Computed values

When monoclinic Ga3Al5O12 (Cm, #8) is calculated with r2SCAN, the net magnetic moment μ is 0.0 Bohr magnetons per atom.
When tetragonal cadmium tin arsenide (CdSnAs2) (P-4m2, #115) is calculated with r2SCAN+rVV10, the mean atomic volume is 28 Å³/atom.
We ran HSE06 on rhombohedral SrHf(BO3)2 (R-3, #148) and found that its low-frequency dielectric constant is 11.
When CaAl2S4 (P-3m1) is calculated with r2SCAN, the K0 is 30 GPa.
When the hexagonal SmRhIn (11-21) surface (P-62m, #189) is calculated with r2SCAN, the r2SCAN E_ads(CH4, molecular) is -0.18 eV.
We ran HSE06 on orthorhombic Zn6PtO8 (Pnnm, #58) and found that its formation enthalpy is -1.3 eV atom⁻¹.
When triclinic Y7TiGeW7O32 (P1, #1) is calculated with r2SCAN+U, the formation enthalpy is -2.8 eV atom⁻¹.
When the (110) surface of ZrCoGa2 (I4mm) is calculated with r2SCAN, the surface energy σ is 1.7 J m-2.